interstitial H in amorphous In-Ga-Zn oxide (In:Ga:Zn = 3:1:1), mean over sites
functional: DD-PBE0
remark: a learned potential made the glass; not checked against measurements; some of its traps are shallow in r2SCAN, and may ionise in a larger cell
(-/+) thermodynamic transition level below the conduction band edge: -0.61 eV
+1/-1 defect level depth below the conduction band edge (positive = below EC), after any hop to a lower-energy site in each charge state: -0.61 eV

β-Si3N4(0001) with NH2 and NH coverages of 6.0 and 6.0 nm⁻², gain peak (mostly the scissor of NH2 bonded to Si) in the infrared difference spectrum (after less before, reacting groups only, field normal to the surface, 20 cm-1 line width) of the step N-H* + Hf(MeCp)2Me(OMe) → N-Hf(MeCp)2(OMe)* + CH4, cell area 1.5 nm²
functional: r²SCAN+rVV10
remark: not checked against measurements; the product may have lower forms
infrared intensity per cell of a single line as high as the gain peak: 26 km/mol